1. Sr3AuZn3 [C2/m]: DFT-r2SCAN formation energy -0.38 eV/atom
2. MnHfO3 [R-3]: r2SCAN+U formation energy -3.10 eV/atom
3. Rb2CeCl4F2 [C2/m]: r2SCAN+rVV10 formation energy -2.80 eV/atom
4. Ti6Pd5Sn [Cmmm]: DFT-r2SCAN formation energy -0.51 eV/atom
5. Ra3TiS5 [I4/mcm]: r2SCAN+rVV10 formation energy -2.15 eV/atom
6. Ni6Sb2P [P-62m]: DFT-r2SCAN formation energy -0.20 eV/atom
7. Na2MnUSe4 [P2/m]: DFT-r2SCAN formation energy -1.39 eV/atom
8. Li2PbNpCl8 [P-1]: r2SCAN+rVV10 formation energy -1.94 eV/atom
9. LaRu2Ga2 [I4/mmm]: DFT-r2SCAN formation energy -0.43 eV/atom
10. Dy5Ru19P12 [P-62m]: DFT-r2SCAN formation energy -0.95 eV/atom
11. BaRh2BiSb [P21/m]: DFT-r2SCAN formation energy -0.66 eV/atom
12. Ag3Bi2GeTe6 [C2/m]: r2SCAN+rVV10 formation energy -0.13 eV/atom